DFT results

Q: What does r2SCAN+SOC give for the (001) surface of Nb2V2C3 (space group C2/m) (14.9 Å film) (remark: doubtful: it includes the strain energy of another functional's geometry)?
A: The E_surf is 2.38 J/m2.

Q: What does DFT-r2SCAN give for the (100) surface of Rb2NaMnF6 (space group I4/mmm) (11.7 Å film)?
A: The E_surf is 0.46 J/m2.

Task: estimate the r2SCAN+SOC result for the (100) facet of Ge2HfSc2 (space group P4/mbm) (14.2-Å-thick slab) (remark: doubtful: it includes the strain energy of another functional's geometry).
Answer: E_surf 1.93 J/m2

Q: What does DFT-HSE06 give for the (10-10) facet of AuCuPd6Sn4 (space group P-3m1) (3.9-Å-thick slab) (remark: doubtful: it includes the strain energy of another functional's geometry)?
A: The E_surf is 1.08 J/m2.